Relaxed structures from a DFT study of the O vacancy at the threading edge (a-type) dislocation in ZnO (P63mc)

They can include metastable forms and reference structures, such as a clean host or a free molecule. Learned potentials proposed many of the starting structures, and made any amorphous part.

The defect in the dipole's cell (O339Zn340), relaxed in r2SCAN:
679
Lattice="27.3351 0 0 1.646 28.0585 -0.0001 0 0 10.4225" pbc="T T T"
Zn 9.091 9.162 0
Zn 7.652 17.755 -0.001
Zn 9.259 20.543 -0.001
Zn 21.304 19.338 0.45
O 3.345 8.881 1.948
O 9.116 9.212 1.943
O 6.178 9.268 1.933
O 1.609 11.701 1.949
O 4.559 12.001 1.942
O 10.737 11.958 1.947
O 21.31 14.113 1.933
O 18.267 14.245 1.942
O 24.354 14.245 1.94
O 15.28 14.514 1.949
O 27.34 14.529 1.947
O 19.8 17.016 1.939
O 22.81 17.01 1.937
O 16.869 17.352 1.94
O 25.741 17.353 1.938
O 19.64 0.148 1.985
O 16.27 0.225 1.986
O 23.014 0.175 1.984
O 26.459 0.327 1.98
O 12.837 0.425 1.984
O 2.578 0.512 1.982
O 9.407 0.621 1.988
O 6.01 0.651 1.988
O 17.967 2.902 1.978
O 21.328 2.874 1.977
O 24.71 2.93 1.976
O 14.586 3.015 1.98
O 0.806 3.077 1.976
O 11.153 3.226 1.984
O 4.263 3.288 1.984
O 7.707 3.448 1.999
O 19.668 5.624 1.97
O 22.997 5.63 1.969
O 16.339 5.695 1.971
O 26.348 5.714 1.969
O 12.976 5.845 1.973
O 2.414 5.889 1.969
O 9.537 6.128 1.986
O 5.882 6.203 1.987
O 21.323 8.429 1.96
O 18.143 8.478 1.96
O 24.506 8.485 1.958
O 15.008 8.622 1.959
O 27.645 8.642 1.956
O 11.963 8.835 1.954
O 19.765 11.292 1.951
O 22.867 11.293 1.95
O 16.696 11.439 1.952
O 25.937 11.448 1.951
O 13.685 11.672 1.952
O 7.664 12.114 1.95
O 12.289 14.75 1.953
O 3 14.778 1.95
O 6.089 14.919 1.956
O 9.223 14.908 1.957
O 1.42 17.575 1.954
O 13.861 17.562 1.956
O 4.509 17.714 1.96
O 10.789 17.704 1.961
O 7.653 17.757 1.963
O 18.679 20.166 1.96
O 23.92 20.16 1.958
O 15.603 20.342 1.962
O 27 20.336 1.959
O 2.829 20.467 1.963
O 6.039 20.536 1.966
O 9.26 20.537 1.967
O 12.457 20.468 1.965
O 21.292 22.598 2.012
O 17.765 22.914 1.979
O 24.822 22.893 1.976
O 14.352 23.118 1.977
O 28.254 23.087 1.974
O 4.301 23.22 1.974
O 10.994 23.237 1.976
O 7.652 23.271 1.975
O 19.609 25.477 1.995
O 22.966 25.459 1.994
O 26.425 25.643 1.983
O 16.162 25.697 1.985
O 2.54 25.825 1.979
O 12.737 25.892 1.983
O 5.958 25.957 1.981
O 9.347 25.98 1.982
Zn 20.07 18.905 2.516
Zn 22.532 18.897 2.515
Zn 19.641 2.031 2.597
Zn 16.252 2.113 2.596
Zn 23.03 2.062 2.595
Zn 26.459 2.21 2.595
Zn 12.823 2.313 2.597
Zn 2.58 2.398 2.596
Zn 6.017 2.546 2.599
Zn 9.384 2.517 2.599
Zn 21.334 4.749 2.596
Zn 17.988 4.777 2.596
Zn 24.69 4.806 2.594
Zn 14.627 4.892 2.594
Zn 0.75 4.952 2.592
Zn 11.206 5.102 2.598
Zn 4.202 5.163 2.598
Zn 7.702 5.354 2.602
Zn 19.72 7.49 2.597
Zn 22.931 7.496 2.597
Zn 16.532 7.554 2.597
Zn 26.124 7.572 2.595
Zn 1.915 7.707 2.593
Zn 13.41 7.676 2.595
Zn 4.919 7.904 2.593
Zn 10.387 7.857 2.597
Zn 18.183 10.334 2.596
Zn 21.317 10.286 2.594
Zn 24.452 10.341 2.594
Zn 15.108 10.478 2.593
Zn 27.53 10.497 2.591
Zn 3.199 10.731 2.584
Zn 12.101 10.69 2.587
Zn 9.156 11.046 2.606
Zn 6.139 11.094 2.602
Zn 19.748 13.14 2.586
Zn 22.873 13.141 2.586
Zn 16.681 13.291 2.587
Zn 25.945 13.3 2.585
Zn 13.695 13.531 2.586
Zn 1.596 13.558 2.584
Zn 4.588 13.841 2.597
Zn 10.704 13.801 2.599
Zn 7.652 13.95 2.607
Zn 21.304 15.947 2.574
Zn 18.225 16.088 2.588
Zn 24.389 16.088 2.586
Zn 15.287 16.374 2.584
Zn 27.33 16.388 2.582
Zn 3.009 16.629 2.596
Zn 12.278 16.601 2.597
Zn 6.092 16.768 2.603
Zn 9.205 16.757 2.604
Zn 17.071 19.199 2.579
Zn 25.53 19.198 2.577
Zn 1.285 19.43 2.588
Zn 13.992 19.417 2.59
Zn 4.451 19.572 2.595
Zn 7.649 19.616 2.598
Zn 10.841 19.561 2.596
Zn 19.421 21.922 2.587
Zn 23.161 21.91 2.587
Zn 16.008 22.175 2.58
Zn 26.585 22.166 2.578
Zn 2.639 22.325 2.587
Zn 12.646 22.326 2.59
Zn 5.987 22.401 2.593
Zn 9.315 22.401 2.595
Zn 21.283 24.542 2.583
Zn 17.829 24.789 2.594
Zn 24.743 24.765 2.593
Zn 14.402 24.992 2.595
Zn 28.193 24.959 2.593
Zn 4.279 25.094 2.594
Zn 7.657 25.144 2.598
Zn 11.02 25.11 2.598
Zn 19.587 27.377 2.596
Zn 22.976 27.358 2.596
Zn 26.419 27.527 2.596
Zn 16.152 27.584 2.597
Zn 2.539 27.707 2.595
Zn 5.97 27.84 2.597
Zn 12.724 27.777 2.598
Zn 9.347 27.861 2.601
Zn 7.628 8.374 2.778
O 4.899 7.902 4.547
O 6.159 11.044 4.549
O 19.745 13.131 4.548
O 22.875 13.133 4.547
O 25.957 13.286 4.55
O 21.304 15.937 4.532
O 18.21 16.067 4.547
O 24.404 16.066 4.545
O 19.846 18.826 4.453
O 22.76 18.816 4.45
O 25.593 19.192 4.547
O 16.25 2.134 4.586
O 19.641 2.051 4.586
O 23.031 2.085 4.584
O 26.458 2.234 4.583
O 12.823 2.331 4.588
O 2.58 2.419 4.587
O 6.014 2.549 4.594
O 9.388 2.519 4.595
O 17.99 4.792 4.577
O 21.333 4.764 4.577
O 24.688 4.825 4.575
O 14.628 4.907 4.579
O 0.747 4.97 4.576
O 11.204 5.117 4.587
O 4.208 5.181 4.586
O 7.71 5.315 4.604
O 19.72 7.496 4.565
O 22.929 7.503 4.564
O 16.534 7.557 4.564
O 26.119 7.577 4.561
O 1.907 7.708 4.555
O 13.412 7.676 4.559
O 10.392 7.855 4.555
O 7.612 8.051 4.613
O 18.178 10.33 4.559
O 21.315 10.284 4.558
O 24.454 10.338 4.558
O 15.1 10.469 4.559
O 27.536 10.489 4.556
O 3.206 10.73 4.551
O 12.091 10.684 4.556
O 9.131 10.987 4.556
O 16.669 13.277 4.552
O 1.611 13.547 4.554
O 13.68 13.518 4.557
O 4.605 13.819 4.556
O 10.685 13.775 4.56
O 7.651 13.925 4.561
O 15.273 16.358 4.555
O 27.344 16.372 4.553
O 3.022 16.614 4.562
O 12.264 16.584 4.565
O 9.2 16.742 4.567
O 6.097 16.755 4.566
O 17.012 19.193 4.551
O 1.31 19.419 4.564
O 13.968 19.404 4.566
O 4.46 19.565 4.569
O 7.649 19.611 4.572
O 10.832 19.553 4.571
O 19.443 21.912 4.609
O 23.133 21.898 4.609
O 16.006 22.182 4.585
O 26.585 22.176 4.584
O 2.64 22.334 4.58
O 12.644 22.331 4.582
O 5.987 22.409 4.58
O 9.315 22.408 4.581
O 21.282 24.575 4.594
O 17.834 24.801 4.593
O 24.737 24.778 4.592
O 14.404 25.008 4.588
O 28.191 24.981 4.586
O 4.277 25.112 4.584
O 11.021 25.124 4.586
O 7.657 25.158 4.585
O 19.583 27.401 4.593
O 22.979 27.383 4.592
O 26.418 27.549 4.588
O 16.152 27.602 4.59
O 2.539 27.731 4.586
O 12.725 27.792 4.59
O 5.968 27.856 4.588
O 9.346 27.874 4.59
Zn 5.939 6.256 5.146
Zn 16.266 0.249 5.202
Zn 19.64 0.17 5.206
Zn 23.017 0.202 5.202
Zn 12.835 0.446 5.202
Zn 26.46 0.354 5.201
Zn 2.58 0.537 5.201
Zn 9.407 0.631 5.203
Zn 6.008 0.663 5.202
Zn 17.965 2.92 5.2
Zn 21.329 2.893 5.2
Zn 14.582 3.034 5.197
Zn 24.711 2.951 5.196
Zn 0.809 3.1 5.194
Zn 11.149 3.244 5.195
Zn 4.269 3.314 5.193
Zn 7.706 3.431 5.198
Zn 19.668 5.632 5.194
Zn 22.999 5.638 5.193
Zn 16.334 5.701 5.189
Zn 26.356 5.722 5.184
Zn 2.435 5.897 5.168
Zn 12.961 5.85 5.176
Zn 9.499 6.152 5.157
Zn 21.323 8.427 5.197
Zn 18.143 8.473 5.197
Zn 24.506 8.48 5.195
Zn 15.01 8.612 5.195
Zn 27.641 8.632 5.193
Zn 11.97 8.828 5.193
Zn 3.329 8.878 5.19
Zn 6.179 9.23 5.203
Zn 9.091 9.162 5.212
Zn 19.762 11.284 5.198
Zn 22.869 11.286 5.197
Zn 16.688 11.428 5.196
Zn 25.943 11.437 5.195
Zn 1.611 11.691 5.191
Zn 13.68 11.66 5.193
Zn 10.722 11.933 5.197
Zn 4.569 11.982 5.194
Zn 7.663 12.097 5.208
Zn 21.31 14.104 5.194
Zn 18.257 14.224 5.193
Zn 24.365 14.224 5.191
Zn 15.268 14.5 5.189
Zn 27.352 14.516 5.187
Zn 12.276 14.733 5.199
Zn 3.012 14.764 5.197
Zn 6.092 14.91 5.206
Zn 9.218 14.898 5.207
Zn 19.795 16.998 5.16
Zn 22.817 16.991 5.159
Zn 16.855 17.343 5.19
Zn 25.756 17.345 5.189
Zn 13.852 17.549 5.202
Zn 1.428 17.565 5.2
Zn 4.513 17.71 5.207
Zn 10.784 17.699 5.209
Zn 7.652 17.755 5.21
Zn 18.59 20.164 5.187
Zn 24.012 20.155 5.186
Zn 15.568 20.347 5.204
Zn 27.035 20.344 5.203
Zn 2.839 20.473 5.206
Zn 6.041 20.544 5.208
Zn 9.258 20.543 5.209
Zn 12.446 20.472 5.207
Zn 21.288 22.68 5.226
Zn 17.767 22.932 5.225
Zn 24.816 22.911 5.226
Zn 14.354 23.134 5.207
Zn 28.25 23.108 5.206
Zn 4.298 23.237 5.205
Zn 7.651 23.286 5.206
Zn 10.996 23.251 5.207
Zn 19.606 25.506 5.206
Zn 22.966 25.489 5.205
Zn 16.162 25.716 5.206
Zn 26.422 25.666 5.206
Zn 2.539 25.85 5.204
Zn 12.737 25.908 5.205
Zn 5.958 25.975 5.204
Zn 9.347 25.995 5.205
Zn 21.306 19.613 5.38
O 6.178 9.268 7.144
O 21.31 14.126 7.148
O 22.793 17.04 7.113
O 19.821 17.051 7.114
O 18.572 20.17 7.144
O 24.034 20.159 7.141
O 16.265 0.235 7.195
O 19.64 0.158 7.196
O 23.019 0.186 7.194
O 26.458 0.327 7.191
O 12.837 0.426 7.196
O 2.578 0.512 7.193
O 9.407 0.621 7.2
O 6.01 0.652 7.199
O 17.966 2.907 7.189
O 21.33 2.878 7.188
O 24.712 2.933 7.187
O 14.583 3.019 7.19
O 0.807 3.077 7.188
O 11.153 3.226 7.196
O 4.263 3.288 7.195
O 7.707 3.448 7.21
O 19.668 5.626 7.181
O 22.997 5.632 7.18
O 16.338 5.697 7.182
O 26.349 5.716 7.18
O 12.976 5.846 7.184
O 2.414 5.89 7.18
O 9.536 6.128 7.197
O 5.882 6.203 7.199
O 21.324 8.431 7.171
O 18.143 8.48 7.171
O 24.506 8.487 7.169
O 15.009 8.624 7.17
O 27.645 8.644 7.167
O 11.963 8.836 7.165
O 3.345 8.881 7.159
O 9.115 9.211 7.154
O 19.766 11.296 7.161
O 22.866 11.297 7.161
O 16.697 11.443 7.164
O 25.936 11.451 7.162
O 1.609 11.7 7.16
O 13.685 11.672 7.163
O 4.559 12 7.153
O 10.737 11.957 7.158
O 7.664 12.114 7.162
O 18.273 14.25 7.152
O 24.349 14.247 7.15
O 15.28 14.512 7.16
O 27.34 14.526 7.157
O 12.289 14.748 7.164
O 3 14.777 7.161
O 6.089 14.918 7.167
O 9.223 14.907 7.168
O 25.747 17.349 7.156
O 16.865 17.351 7.159
O 1.422 17.573 7.165
O 13.86 17.559 7.167
O 4.51 17.714 7.171
O 10.788 17.703 7.173
O 7.653 17.757 7.174
O 21.31 19.988 7.185
O 27.045 20.346 7.166
O 15.559 20.352 7.168
O 2.845 20.471 7.172
O 6.044 20.538 7.177
O 9.256 20.539 7.178
O 12.442 20.472 7.174
O 21.287 22.721 7.221
O 17.78 22.911 7.206
O 24.801 22.887 7.205
O 14.354 23.121 7.19
O 28.25 23.089 7.187
O 4.3 23.221 7.186
O 10.994 23.239 7.188
O 7.652 23.272 7.187
O 19.603 25.507 7.203
O 22.97 25.488 7.202
O 26.419 25.641 7.195
O 16.166 25.697 7.197
O 2.538 25.825 7.191
O 12.738 25.892 7.194
O 5.958 25.957 7.192
O 9.347 25.98 7.194
Zn 19.641 2.039 7.808
Zn 16.25 2.12 7.808
Zn 23.032 2.069 7.808
Zn 26.459 2.21 7.806
Zn 12.823 2.314 7.808
Zn 2.58 2.398 7.807
Zn 6.017 2.546 7.81
Zn 9.384 2.518 7.81
Zn 17.988 4.781 7.807
Zn 21.334 4.753 7.807
Zn 24.691 4.809 7.805
Zn 14.626 4.895 7.806
Zn 0.75 4.952 7.804
Zn 11.206 5.102 7.809
Zn 4.202 5.163 7.809
Zn 7.702 5.354 7.814
Zn 19.72 7.492 7.808
Zn 22.931 7.498 7.808
Zn 16.532 7.557 7.808
Zn 26.124 7.574 7.806
Zn 1.914 7.708 7.804
Zn 13.41 7.677 7.807
Zn 4.919 7.904 7.805
Zn 10.387 7.857 7.808
Zn 18.185 10.336 7.806
Zn 21.317 10.287 7.805
Zn 24.451 10.343 7.805
Zn 15.111 10.48 7.804
Zn 27.528 10.498 7.802
Zn 3.199 10.73 7.796
Zn 12.102 10.69 7.799
Zn 9.156 11.046 7.818
Zn 6.139 11.093 7.813
Zn 19.752 13.142 7.798
Zn 22.87 13.144 7.797
Zn 16.687 13.296 7.798
Zn 25.941 13.303 7.796
Zn 13.696 13.53 7.798
Zn 1.597 13.556 7.796
Zn 4.589 13.84 7.808
Zn 10.704 13.8 7.81
Zn 7.652 13.95 7.818
Zn 21.304 15.964 7.776
Zn 18.243 16.097 7.774
Zn 24.374 16.093 7.773
Zn 15.283 16.368 7.799
Zn 27.336 16.381 7.797
Zn 3.012 16.626 7.806
Zn 12.276 16.599 7.808
Zn 6.094 16.767 7.814
Zn 9.205 16.755 7.815
Zn 22.744 18.846 7.824
Zn 19.866 18.86 7.827
Zn 17.001 19.203 7.806
Zn 25.605 19.199 7.805
Zn 1.314 19.428 7.804
Zn 13.964 19.415 7.806
Zn 4.461 19.571 7.808
Zn 7.65 19.615 7.811
Zn 10.832 19.56 7.81
Zn 23.076 21.833 7.753
Zn 19.494 21.858 7.757
Zn 16.02 22.174 7.786
Zn 26.57 22.165 7.783
Zn 2.636 22.327 7.797
Zn 12.648 22.327 7.8
Zn 5.987 22.403 7.804
Zn 9.315 22.403 7.805
Zn 21.283 24.602 7.822
Zn 17.84 24.784 7.806
Zn 24.73 24.758 7.805
Zn 14.405 24.994 7.806
Zn 28.189 24.96 7.804
Zn 4.278 25.095 7.806
Zn 7.657 25.145 7.809
Zn 11.021 25.111 7.809
Zn 19.582 27.397 7.81
Zn 22.981 27.377 7.809
Zn 26.417 27.525 7.807
Zn 16.153 27.584 7.808
Zn 2.539 27.707 7.807
Zn 5.97 27.841 7.808
Zn 12.724 27.778 7.809
Zn 9.347 27.862 7.812
Zn 7.628 8.373 7.99
O 21.303 15.92 9.734
O 18.204 16.053 9.734
O 24.41 16.052 9.733
O 16.251 2.133 9.799
O 19.641 2.05 9.798
O 23.031 2.084 9.796
O 26.458 2.234 9.794
O 12.822 2.331 9.8
O 2.58 2.42 9.798
O 6.014 2.549 9.805
O 9.388 2.519 9.806
O 17.99 4.791 9.789
O 21.333 4.764 9.788
O 24.688 4.824 9.787
O 14.628 4.907 9.79
O 0.747 4.97 9.787
O 11.204 5.117 9.798
O 4.208 5.181 9.797
O 7.71 5.315 9.815
O 19.719 7.495 9.777
O 22.929 7.502 9.776
O 16.533 7.556 9.775
O 26.12 7.576 9.772
O 1.908 7.708 9.766
O 13.411 7.675 9.771
O 4.899 7.903 9.759
O 10.391 7.855 9.766
O 7.612 8.051 9.824
O 18.176 10.327 9.77
O 21.315 10.282 9.769
O 24.456 10.335 9.768
O 15.098 10.467 9.77
O 27.537 10.488 9.767
O 3.206 10.731 9.763
O 12.091 10.685 9.768
O 6.159 11.045 9.76
O 9.131 10.988 9.768
O 19.739 13.124 9.759
O 22.88 13.126 9.758
O 16.663 13.273 9.762
O 25.962 13.283 9.76
O 1.611 13.549 9.766
O 13.68 13.519 9.769
O 4.605 13.82 9.767
O 10.686 13.776 9.771
O 7.651 13.925 9.772
O 15.279 16.361 9.769
O 27.338 16.376 9.767
O 3.019 16.615 9.773
O 12.267 16.586 9.775
O 9.201 16.743 9.779
O 6.097 16.755 9.777
O 19.854 18.777 9.753
O 22.749 18.768 9.751
O 17.036 19.206 9.78
O 25.566 19.206 9.779
O 1.301 19.421 9.781
O 13.977 19.406 9.782
O 4.457 19.566 9.783
O 7.649 19.611 9.785
O 10.835 19.553 9.785
O 19.439 21.912 9.797
O 23.139 21.899 9.795
O 16.003 22.183 9.794
O 26.589 22.177 9.791
O 2.641 22.333 9.79
O 12.643 22.331 9.792
O 5.988 22.408 9.791
O 9.314 22.407 9.792
O 21.283 24.561 9.838
O 17.832 24.806 9.807
O 24.738 24.784 9.805
O 14.403 25.009 9.799
O 28.192 24.982 9.797
O 4.278 25.111 9.795
O 11.02 25.124 9.798
O 7.657 25.158 9.796
O 19.583 27.399 9.808
O 22.978 27.38 9.808
O 16.151 27.603 9.802
O 26.419 27.55 9.799
O 2.539 27.732 9.797
O 12.725 27.792 9.801
O 5.968 27.856 9.799
O 9.346 27.874 9.802
Zn 16.266 0.247 10.415
Zn 19.64 0.17 10.417
Zn 23.017 0.2 10.414
Zn 12.835 0.446 10.413
Zn 26.46 0.354 10.412
Zn 2.58 0.538 10.412
Zn 9.407 0.631 10.414
Zn 6.008 0.663 10.414
Zn 17.965 2.919 10.412
Zn 21.329 2.892 10.412
Zn 14.582 3.033 10.408
Zn 24.711 2.951 10.408
Zn 0.809 3.1 10.405
Zn 11.149 3.245 10.406
Zn 4.269 3.314 10.404
Zn 7.706 3.431 10.409
Zn 19.668 5.631 10.406
Zn 22.999 5.638 10.404
Zn 16.334 5.7 10.401
Zn 26.356 5.721 10.396
Zn 12.961 5.85 10.387
Zn 2.436 5.898 10.379
Zn 9.499 6.152 10.368
Zn 5.939 6.256 10.358
Zn 21.323 8.425 10.409
Zn 18.142 8.47 10.408
Zn 24.506 8.478 10.407
Zn 15.009 8.611 10.406
Zn 27.641 8.631 10.404
Zn 11.97 8.828 10.405
Zn 3.328 8.878 10.401
Zn 6.179 9.23 10.414
Zn 19.76 11.278 10.41
Zn 22.87 11.28 10.41
Zn 16.686 11.424 10.407
Zn 25.944 11.434 10.406
Zn 1.61 11.693 10.402
Zn 13.68 11.662 10.404
Zn 10.722 11.934 10.409
Zn 4.569 11.982 10.406
Zn 7.662 12.097 10.419
Zn 21.309 14.087 10.402
Zn 18.25 14.218 10.405
Zn 24.37 14.217 10.404
Zn 15.268 14.503 10.401
Zn 27.351 14.518 10.399
Zn 12.276 14.734 10.411
Zn 3.012 14.765 10.409
Zn 6.092 14.91 10.418
Zn 9.218 14.898 10.419
Zn 19.783 16.934 10.415
Zn 22.828 16.927 10.414
Zn 16.869 17.345 10.395
Zn 25.742 17.346 10.394
Zn 13.856 17.549 10.415
Zn 1.425 17.565 10.413
Zn 4.511 17.71 10.419
Zn 10.786 17.698 10.421
Zn 18.638 20.172 10.405
Zn 23.961 20.166 10.403
Zn 15.58 20.35 10.419
Zn 27.024 20.347 10.417
Zn 2.835 20.473 10.419
Zn 6.04 20.543 10.421
Zn 12.451 20.472 10.421
Zn 21.29 22.626 10.405
Zn 17.774 22.925 10.402
Zn 24.81 22.905 10.4
Zn 14.355 23.134 10.414
Zn 28.25 23.108 10.413
Zn 4.298 23.237 10.415
Zn 7.651 23.285 10.417
Zn 10.996 23.251 10.417
Zn 19.606 25.501 10.418
Zn 22.967 25.484 10.418
Zn 16.161 25.717 10.415
Zn 26.424 25.667 10.414
Zn 2.54 25.851 10.415
Zn 12.736 25.909 10.416
Zn 5.958 25.975 10.415
Zn 9.346 25.995 10.416
